DFT results

The etch step (*O)SiF3 + HF(g) + NH3(g) → *OH + NH3(g) + SiF4(g) (HF breaking the last Si-O back bond, with NH3 as the proton's relay; once the site has reacted with 2 HF) on α-quartz SiO2(10-10) with 7.6 vicinal silanols per nm² (1.31 nm² cell) was studied in r2SCAN+rVV10 (remark: this method missed its lab check on barriers; a higher saddle may lie on the way; a proton is already shared or passed in the adsorbed state), where its activation barrier (from the adsorbed state) equals 1.38 eV.
The etch step (*Si)GeBr3 + HBr(g) → *SiH + GeBr4(g) (HBr breaking the last Ge-Si back bond) on H/Si(111) at a coverage of one H on every top-layer Si atom (A_cell = 1.15 nm²) was studied in rev-vdW-DF2//r2SCAN+rVV10 (remark: r2SCAN+rVV10 missed its lab check on barriers), where its activation barrier (from the adsorbed state) equals 1.83 eV, its transition-state energy (relative to the separated reactants) equals 1.57 eV, its reverse barrier (from the adsorbed products) equals 1.79 eV and its overall barrier (largest rise from any state to a later one, desorption included) equals 1.83 eV.
Within RPBE//r2SCAN+rVV10, the etch step (*Ge)(*GeH)GeI2 + HI(g) → (*Ge)GeI3 + *GeH2 (HI breaking the Ge-Ge chain bond; once the site has reacted with 1 HI) on H/Ge(110) at a coverage of one H on every top-layer Ge atom (A_cell = 1.36 nm²) (remark: r2SCAN+rVV10 missed its lab check on barriers; a higher saddle may lie on the way; a lower path may exist; other bonds change too; the saddle covers only a later part of the step) is found to have an activation barrier (from the adsorbed state) of 0.30 eV, a transition-state energy (relative to the separated reactants) of 0.39 eV and an overall barrier (largest rise from any state to a later one) of 0.39 eV.
The etch step (*N)2(*NH)SiH + HF(g) → (*N)2(*NH)SiF + H2(g) (HF replacing H) on (0001) β-Si₃N₄ bearing 6.0 Si-H bonds and 6.0 NH groups per nm² (A_cell = 1.50 nm²) was studied in HSE06-D3(BJ)//r2SCAN+rVV10 (remark: r2SCAN+rVV10 missed its lab check on barriers), where its activation barrier (from the adsorbed state) equals 1.69 eV, its transition-state energy (relative to the separated reactants) equals 1.23 eV and its reverse barrier (from the adsorbed products) equals 2.74 eV.